crystal  case  theory  remark  result
clean Cu(110) surface after uptake of 5.6 O atoms/nm²  0.72 nm² supercell  r2SCAN+rVV10  a rebuilt layer, which a real surface needn't reach; this method missed its lab check on level shifts  work function (WF) 4.75 eV; work-function difference, modified minus unmodified surface 0.20 eV
O/Ru(101̄5) adlayer system with atomic O  supercell area of 1.35 nm²  rev-vdW-DF2  -  work function at a coverage of 14.8 per nm² 6.89 eV; mean atoms-in-molecules (Bader) net charge per adsorbate at 14.8 per square nanometre -0.73 e; work function at a coverage of 17.7 per nm² 7.48 eV; mean atoms-in-molecules (Bader) net charge per adsorbate at 17.7 per square nanometre -0.73 e
epitaxial V film lattice-matched in plane to fcc Co(111)  film thickness of 2 monolayers  r2SCAN+rVV10  -  work function (WF) 5.59 eV; min. distance, first deposited layer to substrate cobalt atoms 2.59 angstrom; atoms-in-molecules (AIM) charge per atom of the first layer 0.26 e; magnitude of the Hirshfeld spin population N↑ − N↓ per atom in the top layer 0.13 Bohr magnetons; E_d − E_F of the surface layer 0.71 eV
an adlayer of CH3O on Si-terminated C54-TiSi2(111)  1.36 nm² cell  rev-vdW-DF2  the surface itself rearranges  work function at a coverage of 8.1 per nm² 3.14 eV; mean atoms-in-molecules (Bader) net charge per adsorbate at 8.1 per square nanometre -0.82 e; work function at a coverage of 8.8 per nm² 2.86 eV; mean atoms-in-molecules (Bader) net charge per adsorbate at 8.8 per square nanometre -0.83 e
clean Al(110) surface after uptake of 4.4 N atoms/nm²  0.90 nm² supercell  rev-vdW-DF2//r2SCAN+rVV10  a rebuilt layer, which a real surface needn't reach; r2SCAN+rVV10 missed its lab check on level shifts  work function (WF) 3.88 eV; work-function difference, modified minus unmodified surface -0.38 eV
clean Ir(100) surface after uptake of 6.8 H atoms/nm²  1.18 nm² supercell  r2SCAN+rVV10  this method missed its lab check on level shifts  work function (WF) 5.68 eV; work-function difference, modified minus unmodified surface -0.05 eV
clean W(110) surface after uptake of 4.7 H atoms/nm²  0.85 nm² supercell  r2SCAN+rVV10  this method missed its lab check on level shifts  work function (WF) 4.80 eV; work-function difference, modified minus unmodified surface -0.13 eV
CH adlayer/β-Mo₂N(001) (Mo/N-terminated)  supercell area of 1.08 nm²  rev-vdW-DF2  the surface itself rearranges  work function at a coverage of 6.5 per nm² 3.89 eV; mean atoms-in-molecules (Bader) net charge per adsorbate at 6.5 per square nanometre -0.94 e; work function at a coverage of 7.4 per nm² 3.91 eV; mean atoms-in-molecules (Bader) net charge per adsorbate at 7.4 per square nanometre -0.81 e; work function at a coverage of 11.1 per nm² 4.02 eV; mean atoms-in-molecules (Bader) net charge per adsorbate at 11.1 per square nanometre -0.54 e